Simulation summary

HSE06 gives C on O's site next to interstitial H in beta-Ga2O3 in C2/m (charge 0, spin 1/2, on the O site with 3 Ga at a mean 1.91 Å, about Cs symmetry, nucleus: O with 3 Ga at 1.83 to 1.97 Å, 3.03 Å from the atom with the most spin, mean of 2 alike) (remark: this charge is never the stable one) an isotropic ¹⁷O HFCC of -20.0 MHz, an electron–nuclear dipolar coupling constant T for ¹⁷O (A∥ = A_iso + 2T) of -7.30 MHz, a ¹⁷O CQ of 5.52 MHz, an EFG asymmetry (Vxx − Vyy)/Vzz of 0.34, a Voronoi atomic spin population ρ of 0.044 electrons and a PAW-sphere s spin population of the atom of 0.003 electrons.

PBEsol ΔSCF on r²SCAN geometries gives a Hf atom (bonded to 1 N at 1.99 Å and 5 O at 2.04 to 2.36 Å; bonded to the added N; 3.0 Å into the monoclinic HfO2(010) from the electrode's outer plane) at interstitial N (1.7 Å into the monoclinic HfO2(010) from the electrode's outer plane) in a stack of monoclinic HfO2(010) sandwiched between TiN(001) electrodes with an excess of 3.7 O atoms/nm² (remark: atoms' shifts narrowly missed their lab check; one small model of the interface; includes a wider rearrangement of the stack; the frozen core made Hf's shifts 21% too large in test molecules) a Hf 4f BE shift vs. the same atom without the defect of -0.99 eV, a Hf 4f initial-state shift referenced to the same atom without the defect of -0.88 eV and a final-state relaxation contribution to the Hf 4f BE shift vs. the same atom with no defect of -0.11 eV.

LDA on PBEsol geometries gives randomly distributed substitutional C on Si sites in WSi2 in I4/mmm (5.8 per 100 lattice sites, or 9% of the Si sites) (remark: many defects may have changed form on relaxing; some light atoms bonded to each other) a density of states at the Fermi level of 0.19 states/(eV atom).

RPBE//rev-vdW-DF2 gives the elementary step AlCl3F* + * → AlCl2F* + Cl* on Al3Ta(110) with Al termination an Ea from the adsorbed reactant of 0.00 eV.

PBEsol on rescaled r²SCAN geometries predicts that a free-standing 1.17 nm thick (10-10) film of Ru in P63/mmc (10 atomic layers, both faces Ru-terminated and cut 0.78 Å above the next layer, 300 K, current along [1-210]) (remark: not checked against measurements; functionals differ widely on its moments) has a width-normalised Sharvin conductance GSh/W of 21.1 G₀/nm, a Sharvin conductance per unit area of 1.40 ×10¹⁵ S/m², a ballistic conductance per unit area normalised by its bulk value of 0.952, an electrical conductivity normalized to the bulk value for the same constant relaxation time of 0.654 and a majority-spin ballistic conductance fraction G_maj/(G_maj + G_min) of 50 %.

DD-PBE0 on HSE06 geometries predicts that P_O in α-quartz SiO2 in P3_221 (charge 0, spin 1/2, about C1 symmetry, nucleus: O with 2 Si at 1.61 to 1.62 Å, 3.01 Å from the atom with the most spin) has an isotropic ¹⁷O HFCC of -8.21 MHz, an electron–nuclear dipolar coupling constant T for ¹⁷O (A∥ = A_iso + 2T) of -2.85 MHz, a ¹⁷O CQ of -5.13 MHz and a Voronoi atomic spin population ρ of 0.020 electrons.

r²SCAN predicts that Ru_i in RuAl in Pm-3m (remark: this method missed its lab check on diffusion in compounds; uses lower magnetic states in which it wasn't relaxed) has a migration energy of 0.13 eV and a diffusion activation energy Q, E_f + Em, stoichiometric composition at 300 °C of 5.34 eV.

HSE06 on r²SCAN geometries gives the Si recoil in SiGe in F-43m (bonded to 4 Ge, 144-atom cell at 0 K, kicked along [-1 -0.72 0.65], 11° from pointing at a bonded neighbour, on a line that passes 0.5 Å from the Ge atom 2.4 Å ahead, one trajectory after a recoil of 20.6 eV) (remark: not checked against measurements) a stored energy of the relaxed damage of 7.18 eV.

LAK on r²SCAN geometries predicts that a Zn atom (neighbours O at 1.84, 1.88 and 2.01 Å; nearest metal Ga at 3.13 Å; 2.01 Å from the defect) at an O vacancy (charge +1; the missing O was bonded to 1 In, 1 Ga and 1 Zn; nearest metals In at 2.0 Å, Zn at 2.0 Å, Ga at 2.6 Å, Ga at 3.2 Å and In at 3.8 Å) in amorphous InGaZnO4 (cooled at 3 K/ps) (remark: a learned potential made the glass; it may ionize in a larger cell; this form is never the stable one in HSE06) has an integrated s spin density within the atom's PAW sphere of 0.007 electrons, an α minus β p-electron population in the atom's PAW sphere of 0.011 electrons and a d-orbital spin population in the atom's PAW sphere of 0.009 electrons.

RPBE predicts that an unsaturated Si bond (backing atoms Ge, Ge, Si) in the vicinity of the boundary between HfO2/SiO2 and Si0.75Ge0.25(001) constrained to the Si in-plane lattice parameter (0.6 Å into the Si0.75Ge0.25 from interface 4, the lower (001) face of Si0.75Ge0.25 against SiO2, total charge 0, reaction: Si-H → bare Si + H on a nearby anion) (remark: one path at one site in one model; the products have a lower arrangement; the same calculation in HSE06 missed its lab check) has an activation energy of the reverse reaction of 0.37 eV and an energy of reaction (final minus initial state) of 1.71 eV.

CCSD(T)//ωB97X-D3(BJ) gives the gas-phase dissociative electron attachment e⁻ + ReCl3 → ReCl2⁻ + Cl (remark: not checked against measurements) an Eth (thermochemical, 0 K) of 0.90 eV.

RPBE//rev-vdW-DF2 gives IrO(CH2CHCH2) on the (211) surface of iridium (remark: the same calculation in rev-vdW-DF2 missed its lab check) a formation energy w.r.t. Ir(s) + CH4(g) + H2O(g) + H2(g) of 3.43 eV.